We ran DFT-HSE06 on an O vacancy with 2 N in place of 2 O beside it near the interface of amorphous HfO2 on amorphous In3GaZn2O8 (distance from interface 1 into the amorphous HfO2: 0.1 Å) (remark: one site in one model; the glass itself may hold the carrier; the defect moves or rebonds away from this site; an unsure charge correction; this method missed its lab check) and found that its transition level above valence band of amorphous In3GaZn2O8 (+4/+3) is 1.32 eV.

We ran DFT-r2SCAN on the neutral tantalum vacancy in hexagonal Ta2AlC (P63/mmc) (reference state for the removed atom: pure Ta) (remark: not checked against measurements) and found that its formation energy is 3.30 eV.